Computed values

Formula, Case, Method, Remark, Result
Si, "H interstitial neighboring a substitutional C dopant, μ_tot(q = +1) = 0 μB, μ_tot(q = 0) = 1 μB", r2SCAN meta-GGA, one charge would lose its carrier to a band; such values missed their lab check, "Franck–Condon shift dFC in charge state +1, from the geometry of charge state 0 0.08 eV; Huang–Rhys factor on the q = +1 potential energy surface, starting from the q = 0 structure 2.8; accepting-mode phonon energy ħΩ for charge state +1, along the +1/0 configuration coordinate 29 meV; Franck–Condon shift dFC in charge state 0, from the geometry of charge state +1 0.07 eV; Huang–Rhys factor on the q = 0 potential energy surface, starting from the q = +1 structure 2.6; accepting-mode phonon energy ħΩ for charge state 0, along the +1/0 configuration coordinate 27 meV"
gas-phase dissociative ionization e⁻ + SnCpCl3 → SnCpCl2⁺ + Cl + 2 e⁻, -, B2GP-PLYP-D3(BJ)//ωB97X-D3(BJ), not checked against measurements, thermodynamic threshold (T = 0 K) 10.91 eV
"AlMe2Cl adsorbed on hydroxylated monoclinic HfO2(001), with 7.6 bridging OH per nm²", "coverage 0.95 per nm², intact", RPBE-D3//r2SCAN+rVV10, "not checked against measurements; counts from the monomer, though the vapour can be largely dimers", "electronic adsorption energy ΔE_ads, exothermic negative -1.75 eV"
4H-CSi, "Li interstitial, polytype 4H, defect charge +1, excl. free-carrier scattering, directional avg.", HSE06 (partly with r2SCAN force constants) + T-matrix and Boltzmann transport, the same calculation in r2SCAN missed its lab check on dopants that give free carriers; the defect's scattering is probably a little low, "phononic thermal conductivity at room temperature with 1 × 10¹⁷ defects per cubic centimeter 471 W/(m K); lattice thermal conductivity at room temperature for a defect concentration of 1 × 10¹⁸ cm⁻³ 470 W/(m K); lattice thermal conductivity κl (300 K, 1e19 defects/cm³) 458 W/(m K); lattice heat conductivity for 1 × 10²⁰ defects per cubic centimetre at room temperature 384 W/(m K); κ_lat(300 K) at a defect concentration of 1×10²¹ cm⁻³ 224 W/(m K)"
polar o-Hf0.5Zr0.5O2 with 3.12% of the cations replaced by Ba and 1.56% of the O sites left vacant as compensation, "coherently strained (111) film, +3% biaxial, disorder represented by one Zr16Hf15BaO63 quasirandom cell, single ferroelectric domain, 1-axis long, 3-axis parallel to the fluorite-referenced polarization", DFT-LDA, not checked against measurements, C44 75 GPa; C55 57 GPa; C66 92 GPa
amorphous In-Ga-Zn oxide (In:Ga:Zn = 4:2:3), "In atom (bonded to 5 O at 2.09 to 2.24 Å), defect-free, quenched sample 4", LAK on r2SCAN geometries, "such values missed their lab check, which had only other elements; a learned potential made the glass", quadrupole coupling constant C_Q of ¹¹⁵In 224 MHz
dissociation of adsorbed TiF into adsorbed Ti and adsorbed F on Si/Ti-terminated Ti5Si3(0001), -, harmonic transition-state theory on RPBE//rev-vdW-DF2, its magnetic state may differ from rev-vdW-DF2's, "log10(k1/s⁻¹), forward step, T = 200 °C 5.4; log10(k1/s⁻¹), forward step, T = 300 °C 6.7; log10(k1/s⁻¹), forward step, T = 400 °C 7.6"
"OH-terminated disordered RuO2 layer on Ru(0001) at 3.8 OH/nm², modelling native ruthenium oxide", "reaction O-H* + HfCl4 → O-HfCl3* + HCl, 1.57 nm² surface unit cell", r2SCAN+rVV10, not checked against measurements; one patch of a glass that a learned potential made, ΔE_rxn (separated reactants → adsorbed products) -1.42 eV; E(separated products) − E(separated reactants) -0.93 eV; by-product desorption energy 0.48 eV
O-site F dopant in amorphous InGaZnO (In/Ga/Zn = 5/1/3), "O site coordinated by one Ga (1.92 Å), one Zn (2.14 Å) and two In (2.26, 2.28 Å) in the pristine host", HISS, a learned potential made the glass; not checked against measurements; one site in one model, "energy of reaction of ½F2 with the oxygen vacancy of charge 0 to give a filled site of charge +1 (Fermi level at the bottom of the conduction band, negative if energetically favourable) -5.14 eV; energy of reaction of ½F2 with the oxygen vacancy of charge +2 to give a filled site of charge +1 (Fermi level at the bottom of the conduction band, negative if energetically favourable) -5.09 eV"
non-crystalline HfSiO4, "one Kr atom, transition state, bottleneck of one cell, ring atoms: 3 Hf, 4 Si and 7 O, center to nearest atom of unperturbed glass: 1.6 Å, shortest contact: 2.69 Å for Kr–O", r2SCAN+rVV10, a learned potential made the glass, "guest harm. vib. freq. (highest, glass fixed) 210 cm⁻¹; 2nd highest guest harmonic frequency in the frozen-host approximation 100 cm⁻¹"
δ-Ni2Si(100) slab in which one Si atom 3.1 Å below the Ni-terminated surface is replaced by I, cell edges b₀ < a₀ < c₀, RPBE on rescaled rev-vdW-DF2 geometries, "the same calculation in rev-vdW-DF2 missed its lab check on pure metals; metastable, as a structure with a displaced host atom lies lower; reference state: a host atom moved far off its site", energy of segregation from the corresponding site 3.5 Å deep to this site (negative if favorable) 0.41 eV
reaction of SiH2I2 with CH3OH to form SiHI2OCH3 and H2 in the gas phase, -, CCSD(T)//ωB97X-D3(BJ), -, ΔH_rxn at 298 K -102.5 kJ mol⁻¹
gaseous SiMe2(iPr)⁻, "singlet, anion of: isopropyldimethylsilicon", ωB97X-D3(BJ), -, E_ZPE 4.505 eV
aqueous cleavage of the Si-O bond of Si(OSi(OH)3)2F-OSi(OH)3 (a cluster model of SiO2) by H3PO4, "with 3 extra explicit water molecules and 1 M etchant, via an associative route", ωB97M-V/C-PCM//B3LYP-D4, this method missed its lab check, Gibbs energy of activation at 25 °C taken as the largest increase from the reactants or any preceding minimum 82.5 kJ mol⁻¹; log10 of the Eyring rate constant per bond (s⁻¹) at 25 °C and 1 M etchant -1.7
gaseous NiCpF, name: (cyclopentadienyl)fluoronickel, binary-encounter-Bethe (BEB) theory on Hartree-Fock orbitals with an ωB97M-V threshold, not checked against measurements; its ionization threshold is unsure; Hartree-Fock's electronic state may differ from DFT's, Maxwellian electron-impact ionization rate coefficient at Te = 2 eV 3.3e-16 m³/s; Maxwellian electron-impact ionization rate coefficient at Te = 3 eV 2.4e-15 m³/s; Maxwellian electron-impact ionization rate coefficient at Te = 5 eV 1.5e-14 m³/s; Maxwellian electron-impact ionization rate coefficient at Te = 10 eV 7.9e-14 m³/s
"tetragonal (P42/nmc) ZrO2 with Y on 6.25% of the cation sites, compensating vacancies on 1.56% of the O sites and uncompensated vacancies on 1.56% of the O sites", "stress-free, one quasi-random Zr30Y2O62 cell", DFT (PBEsol), the same calculation in r2SCAN+rVV10 missed its lab check, ΔE relative to the polar Pca2_1 phase -9.0 meV per formula unit
the reaction CCHCHCHC(C)O* + O* → CCHCHCC(C)O* + OH* on Ir(211), -, harmonic transition-state theory on rev-vdW-DF2, this method missed its lab check on barriers, "log10(kf/s⁻¹) at 200 °C, per site at unit coverages -3.2; log10(kf/s⁻¹) at 300 °C, per site at unit coverages -0.3; log10(kf/s⁻¹) at 400 °C, per site at unit coverages 1.8; log10 of the site-normalized backward rate constant in s⁻¹ at unit coverages, 300 °C 0.8"
clean Ru(0001), "reaction Hf(OtBu)4 → Hf(OtBu)3* + OtBu* (Hf(OtBu)4 = tetrakis(tert-butoxo)hafnium) at a full inhibitor layer of aniline (bound by aniline → C6H6N* + ½ H2; 1.9 per nm²), 1.57 nm² surface unit cell", optB88-vdW//r2SCAN+rVV10, not checked against measurements, "transition-state level, with the zero of energy at the separated reactants -0.59 eV; activation energy from the adsorbed state 0.85 eV; ΔETS = ETS(with inhibitor) − ETS(without inhibitor), best site on each surface 1.33 eV; ΔE_rxn (separated reactants → adsorbed products) -0.99 eV"
gaseous ZrCl3(OSiH3)⁻, "doublet, anion of: trichloro(siloxo)zirconium", ωB97X-D3(BJ), -, Zr partial atomic charge (Hirshfeld) 0.43 e; Hirshfeld charge per Cl atom -0.35 e; Hirshfeld charge on the siloxo ligand -0.38 e; Hirshfeld atomic spin population of zirconium 0.84; Hirshfeld spin population on each Cl atom 0.04; Hirshfeld spin population on the siloxo ligand 0.04
bare amorphous InGaZnO4, "surface Zn atom (bonded to 3 O, and to N of the adsorbate; 1.6 Å below the adsorbate-free surface's top heavy atom; one of 2 alike) beside intact adsorbed N2H4, coverage 0.86 per nm²", r2SCAN ΔSCF on r2SCAN+rVV10 geometries, "its lab check passed, but had no case like this; one small patch, and a learned potential made the glass; its calibration, in a metal, may not carry over", Zn 2p3/2 XPS binding energy referred to the vacuum level of the surface before adsorption and calibrated to a single measured peak 1027.57 eV
"one Au atom on a free-standing graphene membrane with a F-terminated nanopore made by removing one six-membered ring, with 6 rim atoms bearing one F each", -, rev-vdW-DF2 on r2SCAN+rVV10 geometries, the same calculation in r2SCAN+rVV10 missed its lab check; a lower state that displaces an atom of the sheet isn't counted, "Eb at the lowest-energy site, relative to the free atom (positive = bound) 0.42 eV; most favorable site energy, adatom on the perfect sheet as reference -0.04 eV"
first transition state in the aqueous cleavage of the Si-Si bond of Si(OH)F2-SiH3 (a cluster model of silicon) by water, "3 further explicit waters, in pure water, associative path; at this point: Si-O forms and 2 H transfers", B3LYP-D4/C-PCM, -, distance between the central Si and the leaving Si 2.355 Å; abs(ν_imag) 521 cm⁻¹; Si···O distance for the bond being formed 1.810 Å; attack angle relative to the bond to the leaving group 92 degrees
"indium zinc oxide (amorphous, 5 In per 1 Zn)", "O atom (neighbours Zn at 1.97 Å (which has 4 O), In at 2.12 Å (6 O), In at 2.20 Å (4 O), In at 2.39 Å (6 O); 3.05 Å from the defect) at an O vacancy (charge +1; the missing O was bonded to 2 In and 1 Zn; nearest metals In at 1.6 Å, Zn at 2.1 Å, In at 2.5 Å, In at 2.6 Å and Zn at 2.7 Å)", HSE06 on r2SCAN geometries, a learned potential made the glass; it may ionize in a larger cell; this form is never the stable one in HSE06, s-orbital spin population in the atom's PAW sphere 0.008 electrons; p-electron spin moment of the atom within its PAW sphere 0.070 electrons
gas-phase dissociation SnH2(NMe2) → SnH(NMe2) + H, -, r2SCAN-D4//ωB97X-D3(BJ), not checked against measurements, BDE(0 K) 1.59 eV
gas-phase reaction AlCl3(NHMe2) → AlCl3 + HNMe2, -, a collision-limit estimate on CCSD(T)//PBE0-D3(BJ), not checked against measurements, upper-limit estimate of log10(k∞ / s⁻¹) at T = 200 °C -1.5; upper-limit estimate of log10(k∞ / s⁻¹) at T = 300 °C 1.9; upper-limit estimate of log10(k∞ / s⁻¹) at T = 400 °C 4.4
amorphous Si3N4 with 4.3 NH2 and 4.3 NH per nm², "etch step (*N)2(*NH)Si(NH2) + HF(g) → (*N)2(*NH)SiF + NH3(g) (HF replacing NH2), at the Si that starts bonded to N at 1.71, N at 1.71, N at 1.81 and N at 1.85 Å, whose 1.71 Å bond breaks, 1.16 nm² cell", r2SCAN+rVV10, "not checked against measurements; one patch of a glass that a learned potential made; one site of one small amorphous model; the surface is metastable, as it has a lower form", "E_ads of the reactant (negative if bound) -0.68 eV; ΔE_rxn (separated reactants → separated products, best site found) -1.01 eV"
layered hexagonal (held flat) Al0.75Sc0.25N with Zn on 8.33% of the cation sites and Si on 8.33% of the cation sites, "stress-free, one quasi-random Al28Sc12Si4Zn4N48 cell", DFT (PBEsol), not checked against measurements, relative energy (wurtzite phase = 0) 114.2 meV per formula unit
isolated neutral Be–S diatomic system, "lowest electronic state found, unrestricted calculation", scalar-relativistic PBE0, unlike r2SCAN's, number of spin-up minus spin-down electrons with the atoms 0.07 Å apart 0.00
hydroxylated α-Al2O3(0001) surface with 15.3 bridging OH groups per nm², "C atom (in C4H12NSi; bonded to 3 H and C; one of 2 alike) of the adsorbed product of the step O-H* + SiH2(NEt2)2 → O-SiH2(NEt2)* + HNEt2, θ = 0.73 nm⁻²", HSE06 ΔSCF on r2SCAN+rVV10 geometries, not checked against measurements; the product may have lower forms, core-level C 1s binding-energy shift (relative to C bonded to 3 H and C in gaseous SiH2(NEt2)2) -0.82 eV
(101)-oriented alpha-cristobalite SiO2 with 4.9 Q3 Si-OH surface sites per nm², "band of the O-H stretch of weakly hydrogen-bonded OH bonded to Si (2 modes per cell) at the reacting site before the step Mo(CO)6 → Mo(CO)5* + CO, 1.6 nm² supercell", rev-vdW-DF2, such values missed their lab check in r2SCAN+rVV10, intensity-weighted band centre (harmonic) 3539 cm⁻¹
bare RuAl(110) surface, "surface Ru atom (bonded to 6 Al and 4 Ru, and to S of the adsorbate; 0.2 Å above the adsorbate-free surface's top heavy atom; one of 2 alike) beside reacted SF4 (split into FS (on Ru), F (on Al) and 2 × F (on Al and Ru)), θ = 1.00 nm⁻²", r2SCAN on r2SCAN+rVV10 geometries, other products may be lower, "net Bader charge of the ruthenium atom in the ground state -1.12 e; Q_Bader of Ru (final state, incl. core-hole charge) -1.10 e"
Al2O3 on As-terminated In0.5Ga0.5As(001), "As atom (bonded to 1 H at 1.50 Å, 1 As at 2.48 Å, 1 Ga at 2.57 Å and 1 In at 2.66 Å; 1.4 Å into the In0.5Ga0.5As from the interface) in a stack", HSE06 hybrid DFT, one small model of the interface; the alloy is an ordered stand-in, IAO-derived net atomic charge q(As) in the ground state 0.10 e